First-principles data

Compound & Space group & Case & Method & Remark & Result \\
\hline
scandium zirconium fluoride ScZrF$_{6}$ & Fm$\bar{3}$m, #225 & - & SevenNet-0 (machine-learned potential) & - & lowest zone-center optical phonon frequency (negative if imaginary) -28.62 1/cm \\
Co-Pd-Pt compound Co$_{2}$Pd$_{5}$Pt & I4/mmm, #139 & - & PET-OMat-S (machine-learned potential) & - & volume 14 Å3/atom \\
Ge3Si & Pmma & +3% biaxial strain in the (010) plane, other dimensions held & rVV10 & without LO-TO splitting & highest Γ-point phonon frequency 353 1/cm \\
WHf2O6 & C2 & - & PET-OMat-S (machine-learned potential) & - & incompressibility 37 GPa \\
HfRuN2 & Pmma & - & PET-OMAD-S (machine-learned potential) & - & volume 11 Å3/atom \\
thallium bismuth telluride Tl$_{3}$BiTe$_{4}$ & I4/mmm, #139 & - & PET-MAD-S 1.6 (machine-learned potential) & without LO-TO splitting & highest Γ-point phonon frequency 104 1/cm \\
strontium zinc gallium silicide SrZn$_{2}$GaSi & I4mm, #107 & [100] axis strained uniaxially by +2.4% & r²SCAN+D4 & - & D(E) averaged from about 0.2 eV below to about 0.2 eV above E$_{F}$ 0.240 states/eV per atom; E$_{strained}$ − E$_{unstrained}$ 3.671 meV/atom; axial stress under uniaxial loading (tensile positive) 2.641 GPa \\
Mo-Zn-Ga compound MoZn$_{3}$Ga$_{3}$ & R$\bar{3}$m, #166 & - & PET-MAD-S 1.6 (machine-learned potential) & - & incompressibility 97 GPa \\
ClLi$_{2}$LuO$_{6}$ & R$\bar{3}$, #148 & external pressure of 8 GPa & DFT-r2SCAN & - & calculated min. direct gap 2.791 eV \\
Au-Cu-Zn-Al compound AuCuZnAl & P4mm, #99 & - & DFT-r2SCAN & - & volume 14 Å3/atom \\
VInSbF6 & P3 & +2% biaxial strain in the (0001) plane, other dimensions held & SCAN+rVV10 & - & largest atomic spin magnetic moment 2.658 Bohr magnetons \\
Cd$_{4}$S$_{3}$Te & Cm, #8 & -1.5% [100] uniaxial strain, lateral dimensions fixed & DFT-PBEsol & without LO-TO splitting & highest Γ-point phonon frequency 285 1/cm \\